Calculated properties

At the r²SCAN with spin–orbit coupling level, hole transport in monoclinic LiAuF4 (space group C2/c) (remark: The holes are so heavy that they may hop rather than move in bands, which the calculation assumes) shows a 600 K Seebeck coefficient when doped to 1e+18 carriers per cubic centimeter of 830 μV/K, a 600 K Seebeck coefficient when doped to 1e+19 carriers per cubic centimeter of 631 μV/K, a 600 K Seebeck coefficient when doped to 1e+20 carriers per cubic centimeter of 433 μV/K and a 600 K Seebeck coefficient when doped to 1e+21 carriers per cubic centimeter of 234 μV/K.
At the r²SCAN with spin–orbit coupling level, mobile electrons in tetragonal ordered Mg0.25Cd0.75Te (space group I-42m) shows a 600 K Seebeck coefficient when doped to 1e+18 carriers per cubic centimeter of -324 μV/K, a 600 K Seebeck coefficient when doped to 1e+19 carriers per cubic centimeter of -147 μV/K and a 600 K Seebeck coefficient when doped to 1e+20 carriers per cubic centimeter of -47 μV/K.
At the r²SCAN with spin–orbit coupling level, hole transport in anti-K2NiF4-type K4OBr2 shows a 600 K Seebeck coefficient when doped to 1e+18 carriers per cubic centimeter of 777 μV/K, a 600 K Seebeck coefficient when doped to 1e+19 carriers per cubic centimeter of 578 μV/K, a 600 K Seebeck coefficient when doped to 1e+20 carriers per cubic centimeter of 380 μV/K and a 600 K Seebeck coefficient when doped to 1e+21 carriers per cubic centimeter of 182 μV/K.
At the r²SCAN with spin–orbit coupling level, hole transport in orthorhombic RbLi(BH4)2 (space group Cmc21) (remark: The holes are so heavy that they may hop rather than move in bands, which the calculation assumes) shows a 600 K Seebeck coefficient when doped to 1e+18 carriers per cubic centimeter of 878 μV/K, a 600 K Seebeck coefficient when doped to 1e+19 carriers per cubic centimeter of 679 μV/K, a 600 K Seebeck coefficient when doped to 1e+20 carriers per cubic centimeter of 481 μV/K and a 600 K Seebeck coefficient when doped to 1e+21 carriers per cubic centimeter of 281 μV/K.
According to HSE06 with spin–orbit coupling, mobile electrons in chalcopyrite CuBS2 has a 600 K Seebeck coefficient when doped to 1e+18 carriers per cubic centimeter of -480 μV/K, a 600 K Seebeck coefficient when doped to 1e+19 carriers per cubic centimeter of -286 μV/K, a 600 K Seebeck coefficient when doped to 1e+20 carriers per cubic centimeter of -130 μV/K and a 600 K Seebeck coefficient when doped to 1e+21 carriers per cubic centimeter of -71 μV/K.
According to r²SCAN with spin–orbit coupling, mobile electrons in orthorhombic Sr8Cu3In4N5 (space group Immm) (remark: The undoped crystal's own electrons and holes change the coefficient by 10 μV/K or more up to 10²¹ per cm³ at 300 K, up to 10²¹ at 600 K and up to 10²¹ at 900 K, and the second set's often at heavier doping and lower temperature too. Those values, of which some even have their sign reversed, hang on the overlap, and on giving electrons and holes the same relaxation time. r2SCAN can close a real gap) has a 600 K Seebeck coefficient when doped to 1e+18 carriers per cubic centimeter of -2 μV/K, a 600 K Seebeck coefficient when doped to 1e+19 carriers per cubic centimeter of -2 μV/K, a 600 K Seebeck coefficient when doped to 1e+20 carriers per cubic centimeter of -4 μV/K and a 600 K Seebeck coefficient when doped to 1e+21 carriers per cubic centimeter of 14 μV/K.
According to HSE06 with spin–orbit coupling, mobile electrons in monoclinic Ga2S3 (space group Cm) has a 600 K Seebeck coefficient when doped to 1e+18 carriers per cubic centimeter of -512 μV/K, a 600 K Seebeck coefficient when doped to 1e+19 carriers per cubic centimeter of -322 μV/K, a 600 K Seebeck coefficient when doped to 1e+20 carriers per cubic centimeter of -175 μV/K and a 600 K Seebeck coefficient when doped to 1e+21 carriers per cubic centimeter of -68 μV/K.
According to HSE06 with spin–orbit coupling, mobile electrons in rhombohedral BaZn3V2O8(OH)2 (space group R-3m) has a 600 K Seebeck coefficient when doped to 1e+18 carriers per cubic centimeter of -766 μV/K, a 600 K Seebeck coefficient when doped to 1e+19 carriers per cubic centimeter of -567 μV/K, a 600 K Seebeck coefficient when doped to 1e+20 carriers per cubic centimeter of -369 μV/K and a 600 K Seebeck coefficient when doped to 1e+21 carriers per cubic centimeter of -170 μV/K.
At the r²SCAN with spin–orbit coupling level, mobile electrons in orthorhombic Rb2Li14Pb3O14 (space group Immm) shows a 600 K Seebeck coefficient when doped to 1e+18 carriers per cubic centimeter of -518 μV/K, a 600 K Seebeck coefficient when doped to 1e+19 carriers per cubic centimeter of -322 μV/K, a 600 K Seebeck coefficient when doped to 1e+20 carriers per cubic centimeter of -145 μV/K and a 600 K Seebeck coefficient when doped to 1e+21 carriers per cubic centimeter of -39 μV/K.
According to HSE06 with spin–orbit coupling, holes in Cs2Al2O(AsO4)2 (space group P-1) (remark: The holes are so heavy that they may hop rather than move in bands, which the calculation assumes) has a 600 K Seebeck coefficient when doped to 1e+18 carriers per cubic centimeter of 838 μV/K, a 600 K Seebeck coefficient when doped to 1e+19 carriers per cubic centimeter of 639 μV/K, a 600 K Seebeck coefficient when doped to 1e+20 carriers per cubic centimeter of 441 μV/K and a 600 K Seebeck coefficient when doped to 1e+21 carriers per cubic centimeter of 243 μV/K.
According to HSE06 with spin–orbit coupling, mobile electrons in orthorhombic MgB2C2 (space group Pnnm) has a 600 K Seebeck coefficient when doped to 1e+18 carriers per cubic centimeter of -676 μV/K, a 600 K Seebeck coefficient when doped to 1e+19 carriers per cubic centimeter of -478 μV/K, a 600 K Seebeck coefficient when doped to 1e+20 carriers per cubic centimeter of -286 μV/K and a 600 K Seebeck coefficient when doped to 1e+21 carriers per cubic centimeter of -136 μV/K.
At the r²SCAN with spin–orbit coupling level, hole transport in tetragonal DyBi2O4I (space group P4/mmm) shows a 600 K Seebeck coefficient when doped to 1e+18 carriers per cubic centimeter of 683 μV/K, a 600 K Seebeck coefficient when doped to 1e+19 carriers per cubic centimeter of 484 μV/K, a 600 K Seebeck coefficient when doped to 1e+20 carriers per cubic centimeter of 287 μV/K and a 600 K Seebeck coefficient when doped to 1e+21 carriers per cubic centimeter of 108 μV/K.